Calculated properties

With r²SCAN+rVV10, we obtain for hexagonal Ba2 Bi2 Mn2 O1 (P6_3/mmc, #194) (at a temperature of 600 K) a lattice thermal conductivity along the a axis within a single 100 nm grain of 1.4 W m-1 K-1, a κL ∥ b (within one 100 nm grain) of 1.4 W m-1 K-1 and a grain-interior phonon thermal conductivity parallel to c at 100 nm grain size of 1.2 W m-1 K-1.
Calculations on cubic Cr4 Cu1 Mn1 Se8 (F-43m, #216) with r2SCAN yield a Cu-projected ⟨ωph⟩ of 129 cm^-1, a Mn-projected ⟨ωph⟩ of 180 cm^-1, a Cr-projected ⟨ωph⟩ of 212 cm^-1 and a Se-projected ⟨ωph⟩ of 155 cm^-1.
With r2SCAN, we obtain for ZrGa2-type TiAl2 a pressure coefficient of the highest-frequency mode of 4.9 cm-1/GPa, a Grüneisen parameter γi of the highest-wavenumber mode of 1.59, a minimum mode Grüneisen parameter for frequencies at or above 50 cm-1 of 1.34 and a bulk modulus of 118 GPa.
With r2SCAN, we obtain for O3-potassium chromium disulfide a specific heat at constant volume at 298 K of 0.583 J g⁻¹ K⁻¹.